Formula, Symmetry, Functional, Calculated maximum bandgap in the neighbourhood of the Fermi energy [eV], Calculated ε(lowest unoccupied) − ε(highest occupied) [eV]
K2P3, "Fddd, #70", MVS, 1.488, 1.488